Crystal, Symmetry, Case, Theory, Remark, Result
CHCHC* → CCHC* + H* on Rh(111) precovered with 2.0 CN/nm², -, 1.01 nm² cell, rev-vdW-DF2, this method missed its lab check on clean surfaces' barriers, "intrinsic activation energy of the surface step, from the adsorbed reactant 0.82 eV; E_TS − E(separately adsorbed products) 0.46 eV; E_TS(covered) − E_TS(clean), both relative to the gas phase 0.07 eV"
the reaction NiCp(NO)* → Ni(NO)* + (Cp)* on Si-terminated NiSi2(111), -, -, rev-vdW-DF2, this method missed its lab check, "intrinsic activation energy of the surface step, from the adsorbed reactant 0.23 eV; energy of the activated complex relative to the reactant in the gas phase -1.31 eV"
zinc-blende gallium antimonide, No. 216, "substitutional B impurity at the Ga site, neutral, 1e20 defects/cm³", PBEsol (partly with r2SCAN force constants) + T-matrix and Boltzmann transport, the same calculation in r2SCAN missed its lab check; the host's gap nearly or wholly closes in this functional, lattice thermal conductivity at 300 K with defect scattering from the mass difference only 25.9 W/m·K; lattice thermal conductivity at 300 K with defect scattering from force-constant changes only 22.4 W/m·K
HNEt2 adsorbed on amorphous HfO2 with 6.7 OH per nm², -, "coverage 0.84 per nm², intact", rev-vdW-DF2//r2SCAN+rVV10, "not checked against measurements; one small patch, and a learned potential made the glass", adsorbate binding energy E_b (more negative = stronger binding) -1.21 eV
"clean Ru(0001) vs. methylated amorphous SiO₂ as a proxy for SiOCH, with Si-CH₃ and OH densities of 2.8 and 1.4 nm⁻²", -, "initial uptake of bis(ethylcyclopentadienyl)ruthenium after the inhibitor CF3COOH (100 Pa; a layer with a one-molecule gap in each cell wherever it stays), precursor at 10 Pa", transition-state theory on optB88-vdW//r2SCAN+rVV10 (no better than guessing on published processes), "r2SCAN+rVV10 missed its lab check on sticking probabilities; first steps on ideal surfaces, not a film's selectivity; one patch of a glass that a learned potential made; the limits are for a further step that takes 1 s or no time; the slab may have a lower form; this approach missed its lab check on selectivity", lower limit of the common logarithm of the Ru(0001)-to-SiOCH uptake-rate ratio at 150 °C -0.9; upper limit of the log10 uptake-rate ratio Ru(0001)/SiOCH at 150 °C 2.8
isolated neutral Cl–Ga diatomic system, -, "lowest electronic state found, relative to the separate atoms", scalar-relativistic r2SCAN, not checked against measurements, interatomic potential energy U(r) at r = 0.2 Å 9906.5 eV; interatomic potential energy U(r) at r = 0.25 Å 6137.2 eV; interatomic potential energy U(r) at r = 0.3 Å 3954.3 eV; interatomic potential energy U(r) at r = 0.35 Å 2668.5 eV; interatomic potential energy U(r) at r = 0.4 Å 1882.7 eV; interatomic potential energy U(r) at r = 0.45 Å 1378.4 eV
alpha-Al2O3, R-3c, "C on Al's site next to a vacancy of Al, charge 0, spin 1, about C1 symmetry, nucleus: O with 4 Al at 1.86 to 2.04 Å, 6.26 Å from the atom with the most spin", hybrid DFT (HSE06), the ground state is unsure, ¹⁷O A_iso -13.7 MHz; A_dip(¹⁷O) (A∥ = A_iso + 2A_dip) -11.1 MHz; ¹⁷O NQCC 3.16 MHz; η 0.59; atomic spin population (Voronoi partitioning) 0.126 electrons; atomic s spin population ρ_s (PAW sphere) 0.004 electrons
acid dissociation [Pt(OH)₂(H₂O)₂] ⇌ [Pt(OH)₃(H₂O)]⁻ + H⁺ in water, -, -, r2SCAN-D4/SMD//B3LYP-D4 with no outer waters and a literature proton hydration energy, the same calculation in ωB97M-V/SMD missed its lab check; the method's mean absolute error on like measurements is 4.0 log units, negative base-10 logarithm of the acid dissociation constant at 25 °C 8.7
amorphous AlF3, -, "reaction Al(NMe2)* + 2 F* → Al vacancy + AlF2(NMe2)(g) at a top Al atom (originally bonded to 5 F), 1.39 nm² cell", HSE06-D3(BJ)//r2SCAN+rVV10, not checked against measurements; one site of one small amorphous model, energy cost of releasing the etch product from the surface into the gas phase 3.88 eV
a parallel bilayer of PtSe2 on ZrS2 sliding from AbC AbC to AbC BcA stacking, -, "sites lettered from the bottom, anions in capitals, strained to a common lattice", rev-vdW-DF2, not checked against measurements, in-plane lattice constant 3.686 Å; change in the electrostatic potential step (top vacuum minus bottom vacuum) 63.8 mV; 2D switchable OOP polarization (half the absolute change in dipole moment per area) 0.282 pC/m
gaseous S2F10, -, name: disulfur decafluoride, binary-encounter-Bethe (BEB) theory on Hartree-Fock orbitals with an ωB97M-V threshold, not checked against measurements; its ionization threshold is unsure, total electron impact ionisation cross-section at 15 eV 0.0775 Å²; total electron impact ionisation cross-section at 20 eV 0.443 Å²; total electron impact ionisation cross-section at 30 eV 3.87 Å²; total electron impact ionisation cross-section at 50 eV 8.89 Å²; total electron impact ionisation cross-section at 70 eV 11.4 Å²; total electron impact ionisation cross-section at 100 eV 12.9 Å²
diamond cubic silicon, No. 227, "Mn substitutional, net spin 2 μB at charge +1 and 3 μB at charge 0", HISS, may be a broken-symmetry spin state; such values missed their lab check, "photon energy of vertical emission on electron capture at charge +1, if radiative 0.89 eV; vertical optical ionization energy, electron to the conduction band, initial charge state 0 1.14 eV; vertical emission energy for radiative hole capture at charge state 0 0.28 eV; vertical optical ionization energy, hole to the valence band, initial charge state +1 0.53 eV"